Benchmark for W3P (I-4)

Band gap. Calculations give 0.00 eV with r²SCAN. Measurements give 0 eV (a metal, no gap).